{"compound": "Fe3Al2", "space_group": "Fdd2", "method": "r²SCAN", "field gradient Vzz (Al) [×10²¹ V/m²]": 0.84, "field gradient's asymmetry (Al)": 0.51, "quadrupole coupling size (Al) [MHz]": 2.99, "highest NQR line (Al) [MHz]": 0.858}
{"compound": "CaLaRhGa", "space_group": "Amm2", "method": "r²SCAN", "electrons per atom (filled shells, Ga 4s)": 1.4, "band centre from the Fermi level (filled shells, Ga 4s) [eV]": -6.28, "electrons per atom (filled shells, Ga 4p)": 2.5, "band centre from the Fermi level (filled shells, Ga 4p) [eV]": -1.89}
{"compound": "Ca3Pd2Si2", "space_group": "Pbcm", "method": "r²SCAN", "states at the Fermi level [per eV per atom]": 0.30}
{"compound": "ordered HgTe0.5Se0.5", "space_group": "I-42d", "method": "r2SCAN+rVV10", "electrons per atom (filled shells, Hg 5d)": 10, "band centre from the Fermi level (filled shells, Hg 5d) [eV]": -6.92, "electrons per atom (filled shells, Te 5s)": 1.9, "band centre from the Fermi level (filled shells, Te 5s) [eV]": -11.28, "electrons per atom (filled shells, Te 5p)": 4.8, "band centre from the Fermi level (filled shells, Te 5p) [eV]": -2.38}